Calculated properties

Crystal  Space group  Case  Method  Remark  Result
ZrI2  -  neutral I vacancy (site 2 of 2) in a sheet, 36-atom cell  r2SCAN  -  ionization potential 4.00 eV
CuNi3Al6  Amm2  -  rev-vdW-DF2  doubtful: it includes the strain energy of another functional's geometry  energy of mixing from Ni2Al3 and Cu2Al3 in the I4/mmm structure 10.64 meV/atom
V$_2$CS  R$\bar{3}$m, rhombohedral  selenium-for-sulfur substitution ($\mathrm{Se_{S}}$), site fraction 1/7  LDA  doubtful: it includes the strain energy of another functional's geometry  substitution energy 1.12 eV
spinel Mg$_2$VO$_4$  -  -  HSE06  -  largest spin moment on one atom 0.946 μB